With transition-state theory on r2SCAN+rVV10, we obtain for the reaction O-H* + Hf(OiPr)4 → O-Hf(OiPr)3* + iPrOH (Hf(OiPr)4 = tetraisopropoxohafnium) on amorphous Al₂O₃ surface bearing 7.2 OH groups per nm² (2.22 nm² cell, gas at 10 Pa) (remark: this method missed its lab check on sticking probabilities; a higher saddle may lie on the way; an upper limit; no saddle was found; one patch of a glass that a learned potential made; the slab has a lower form) a log10 of the reaction probability per collision (250 °C) of 0.0.
With transition-state theory on optB88-vdW//r2SCAN+rVV10, we obtain for the reaction MoCl5 → MoCl4* + Cl* at a full inhibitor layer of thiophene (bound by thiophene → C4H4S*; 2.6 per nm²), less one molecule per cell, on pristine Mo(110) (1.54 nm² cell, gas at 10 Pa) (remark: not checked against measurements; an upper limit; with estimated vibrations) a log10 of the reaction probability per collision (400 °C) of 0.0.
With transition-state theory with Eckart tunneling on ωB97M-V//ωB97X-D3(BJ), we obtain for the gas-phase protolysis SiH(CH3)3 + HCl → SiHCl(CH3)2 + CH4 (remark: this method missed its lab check on rates) a log10 of the reaction probability per collision (100 °C, high-pressure limit) of -24.6, a log10 of the reaction probability per collision (200 °C, high-pressure limit) of -20.2, a log10 of the reaction probability per collision (300 °C, high-pressure limit) of -17.3 and a log10 of the reaction probability per collision (400 °C, high-pressure limit) of -15.3.
Calculations on the reaction [C2H3O2]* + Mo(C6H6)2 → [C2H3O2]Mo(C6H6)* + C6H6 at a full inhibitor layer of acetic acid (bound by AcOH → C2H3O2* + ½ H2; 7.4 per nm²) on pristine W(110) (1.48 nm² cell, gas at 10 Pa) with transition-state theory on optB88-vdW//r2SCAN+rVV10 (remark: not checked against measurements; a lower path may exist; a structure isn't fully relaxed; from a constrained structure, not a true saddle; with estimated vibrations) yield a log10 of the reaction probability per collision (250 °C) of -21.2.
Calculations on the reaction O-H* + MoO2Cl2 → O-MoO2Cl* + HCl at a full inhibitor layer of acetylacetone (enol) (bound by Hacac + OH* → C5H7O2* + H2O; 3.0 per nm²), less one molecule per cell, on hydroxylated m-ZrO₂(1̄11), bridging OH coverage 4.5 nm⁻² (1.33 nm² cell, gas at 10 Pa) with transition-state theory on ωB97M-V//r2SCAN+rVV10 (remark: not checked against measurements; from a constrained structure, not a true saddle; the reference layer relaxed to a lower form; with estimated vibrations) yield a log10 of the reaction probability per collision (400 °C) of 0.0.
Calculations on the gas-phase ligand exchange SiH3N(CH3)2 + Al(C2H5)3 → SiH2(CH2CH3)(N(CH3)2) + AlH(C2H5)2 with transition-state theory with Eckart tunneling on ωB97M-V//ωB97X-D3(BJ) (remark: not checked against measurements) yield a log10 of the reaction probability per collision (100 °C, high-pressure limit) of -14.2, a log10 of the reaction probability per collision (200 °C, high-pressure limit) of -12.8, a log10 of the reaction probability per collision (300 °C, high-pressure limit) of -11.8 and a log10 of the reaction probability per collision (400 °C, high-pressure limit) of -11.1.
Calculations on the gas-phase ligand exchange MoO2F2 + Zn(C2H5)2 → MoO2(C2H5)F + Zn(C2H5)F with transition-state theory with Eckart tunneling on ωB97M-V//ωB97X-D3(BJ) (remark: not checked against measurements; a lower saddle may exist; overstated, as the saddle lies below the reactants) yield a log10 of the reaction probability per collision (100 °C, high-pressure limit) of -5.1, a log10 of the reaction probability per collision (200 °C, high-pressure limit) of -5.3, a log10 of the reaction probability per collision (300 °C, high-pressure limit) of -5.4 and a log10 of the reaction probability per collision (400 °C, high-pressure limit) of -5.5.
With transition-state theory with Eckart tunneling on ωB97M-V//ωB97X-D3(BJ), we obtain for the bimolecular gas-phase exchange PtF₆ + AlCl₃ → PtClF₅ + AlCl₂F (remark: not checked against measurements; in ωB97M-V at 300 °C it's limited by collisions, so only an upper bound; overstated, as the saddle lies below the reactants; the pair may be trapped as a complex; strong spin-orbit coupling is left out) a log10 of the reaction probability per collision (100 °C, high-pressure limit) of 0.0, a log10 of the reaction probability per collision (200 °C, high-pressure limit) of 0.0, a log10 of the reaction probability per collision (300 °C, high-pressure limit) of 0.0 and a log10 of the reaction probability per collision (400 °C, high-pressure limit) of 0.0.
With transition-state theory with Eckart tunneling on ωB97M-V//ωB97X-D3(BJ), we obtain for the gas-phase ligand exchange TiBr4 + SiCl4 → TiBr3Cl + SiBrCl3 (remark: not checked against measurements) a log10 of the reaction probability per collision (100 °C, high-pressure limit) of -23.2, a log10 of the reaction probability per collision (200 °C, high-pressure limit) of -19.4, a log10 of the reaction probability per collision (300 °C, high-pressure limit) of -16.8 and a log10 of the reaction probability per collision (400 °C, high-pressure limit) of -15.1.
With transition-state theory on rev-vdW-DF2//r2SCAN+rVV10, we obtain for the reaction [C5H9O2]* + Ru(EtCp)2 → EtCp* + [C5H9O2]Ru(EtCp)* (Ru(EtCp)2 = bis(ethylcyclopentadienyl)ruthenium) at a full inhibitor layer of pivalic acid (bound by tBuCOOH → C5H9O2* + ½ H2; 3.9 per nm²), less one molecule per cell, on clean TiN(100) surface (1.78 nm² cell, gas at 10 Pa) (remark: not checked against measurements; a lower path may exist; a structure isn't fully relaxed; from a constrained structure, not a true saddle; with estimated vibrations) a log10 of the reaction probability per collision (250 °C) of -72.6.
With transition-state theory with Eckart tunneling on ωB97M-V//ωB97X-D3(BJ), we obtain for the gas-phase protolysis Pt(MeCp)(CH3)3 + H2O2 → Pt(MeCp)(CH3)2(OOH) + CH4 (remark: this method missed its lab check on rates) a log10 of the reaction probability per collision (100 °C, high-pressure limit) of -28.6, a log10 of the reaction probability per collision (200 °C, high-pressure limit) of -23.9, a log10 of the reaction probability per collision (300 °C, high-pressure limit) of -20.7 and a log10 of the reaction probability per collision (400 °C, high-pressure limit) of -18.4.
Calculations on the reaction MoO2Cl2 → MoO2Cl* + Cl* at a full inhibitor layer of aniline (bound by aniline → C6H6N* + ½ H2; 1.9 per nm²), less one molecule per cell, on pristine Ru(0001) (1.57 nm² cell, gas at 10 Pa) with transition-state theory on optB88-vdW//r2SCAN+rVV10 (remark: not checked against measurements; an upper limit; with estimated vibrations) yield a log10 of the reaction probability per collision (400 °C) of 0.0.